DFT results

r2SCAN+rVV10 predicts that a single Ag adatom at a close-packed step of Cu(100) has a distance to the nearest Cu atom at the step's foot of 2.59 Å, a Bader charge at the step's foot of -0.05 e and a magnitude of the Hirshfeld spin moment at the step's foot of 0.00 Bohr magnetons.